adsorbed AlI3 on NiAl(110) (mixed Al/Ni termination, CO precoverage 8.5 nm⁻²), 0.94 nm² surface supercell; rev-vdW-DF2; adsorbate Al–I bond length: 2.50 Å